Simulation summary

When Sc4InSiC2 [P-6m2] is calculated with r2SCAN, the visible light transmission (VLT) through a 10 nm film is 33 %.
When NaAgF5 [#15] is calculated with r2SCAN, the visible light transmission (VLT) through a 10 nm film is 82 %.
We ran r2SCAN on CuAuSb2 [#38] and found that its visible light transmission (VLT) through a 10 nm film is 28 %.
We ran r2SCAN on SrPt3Si2 [#194] and found that its visible light transmission (VLT) through a 10 nm film is 32 %.
We ran r2SCAN+rVV10 on ScSe3 [#63] and found that its visible light transmission (VLT) through a 10 nm film is 49 %.
When MgPtZn [#74] is calculated with r2SCAN, the visible light transmission (VLT) through a 10 nm film is 35 %.
We ran r2SCAN+rVV10 on Sr2IrN [#122] and found that its visible light transmission (VLT) through a 10 nm film is 47 %.
We ran r2SCAN+rVV10 on Cu2MgTe3 [#11] and found that its visible light transmission (VLT) through a 10 nm film is 62 %.
When NbSe5 [#63] is calculated with r2SCAN+rVV10, the visible light transmission (VLT) through a 10 nm film is 48 %.
When Lu2BiO2 [I4/mmm] is calculated with r2SCAN, the visible light transmission (VLT) through a 10 nm film is 82 %.
When CaNiAs [#194] is calculated with r2SCAN, the visible light transmission (VLT) through a 10 nm film is 50 %.
When Ca2Tl2N [#164] is calculated with r2SCAN, the visible light transmission (VLT) through a 10 nm film is 25 %.
We ran r2SCAN on Mg2BiSe [#166] and found that its visible light transmission (VLT) through a 10 nm film is 45 %.
We ran r2SCAN on SrCaNi2As2 [#164] and found that its visible light transmission (VLT) through a 10 nm film is 48 %.
We ran r2SCAN on SrPdZn [#187] and found that its visible light transmission (VLT) through a 10 nm film is 35 %.
We ran r2SCAN on RbPdH3 [#194] and found that its visible light transmission (VLT) through a 10 nm film is 81 %.
We ran r2SCAN on Ca2IrCdN [#123] and found that its visible light transmission (VLT) through a 10 nm film is 36 %.
When MgSnN [#12] is calculated with r2SCAN+rVV10, the visible light transmission (VLT) through a 10 nm film is 49 %.
We ran r2SCAN+rVV10 on 1T-NbS2 and found that its visible light transmission (VLT) through a 10 nm film is 56 %.
When VSbO2 [#12] is calculated with r2SCAN+U, the visible light transmission (VLT) through a 10 nm film is 46 %.
When LaSe3 [Cmcm] is calculated with r2SCAN+rVV10, the visible light transmission (VLT) through a 10 nm film is 60 %.
When TlLaO [P4/nmm] is calculated with r2SCAN, the visible light transmission (VLT) through a 10 nm film is 25 %.
When SrZnC [#12] is calculated with r2SCAN, the visible light transmission (VLT) through a 10 nm film is 53 %.
When Sr2NiBiN [#123] is calculated with r2SCAN, the visible light transmission (VLT) through a 10 nm film is 46 %.
When AuSe [#15] is calculated with r2SCAN, the visible light transmission (VLT) through a 10 nm film is 38 %.
When InTiS2 [#166] is calculated with r2SCAN, the visible light transmission (VLT) through a 10 nm film is 40 %.
We ran r2SCAN on YCu2As2O4Te2 [#12] and found that its visible light transmission (VLT) through a 10 nm film is 58 %.
When BaAu2Ga2Sn [#164] is calculated with r2SCAN, the visible light transmission (VLT) through a 10 nm film is 23 %.
We ran r2SCAN on CaTa4Se8 [#166] and found that its visible light transmission (VLT) through a 10 nm film is 70 %.
When Hf2BCl2 [R-3m] is calculated with r2SCAN+rVV10, the visible light transmission (VLT) through a 10 nm film is 58 %.
When BaPdSb [#194] is calculated with r2SCAN+rVV10, the visible light transmission (VLT) through a 10 nm film is 45 %.
We ran r2SCAN on Mg3Pt3CuZn2 [#189] and found that its visible light transmission (VLT) through a 10 nm film is 28 %.